{"compound": "ZrTeSe4", "space_group": "#10", "method": "r2SCAN+rVV10", "mean phonon frequency (Zr) [cm-1]": 137, "mean phonon frequency (Te) [cm-1]": 106, "mean phonon frequency (Se) [cm-1]": 134}
{"compound": "pyrite-type palladium diarsenide", "system": "valence-band holes", "method": "r2SCAN + SOC", "remark": "The undoped crystal's own electrons and holes change the coefficient by 10 μV/K or more up to 10²¹ per cm³ at 300 K, up to 10²¹ at 600 K and up to 10²¹ at 900 K, and the second set's often at heavier doping and lower temperature too. Those values hang on the overlap, and on giving electrons and holes the same relaxation time. r2SCAN can close a real gap. HSE06 gives these bands no gap", "Seebeck coefficient at 900 K (doping 1e+18 per cm³) [μV/K]": 25, "Seebeck coefficient at 900 K (doping 1e+19 per cm³) [μV/K]": 25, "Seebeck coefficient at 900 K (doping 1e+20 per cm³) [μV/K]": 30, "Seebeck coefficient at 900 K (doping 1e+21 per cm³) [μV/K]": 60}